| Formula | Symmetry | Theory | Remark | Mixing energy relative to Ta₃In and Nb₃In in the P4/mmm structure [meV atom⁻¹] |
|---|---|---|---|---|
| tetragonal ordered Ta₀.₅Nb₂.₅In | I4/mmm | DFT-LDA | doubtful: it includes the strain energy of another functional's geometry | -6.898 |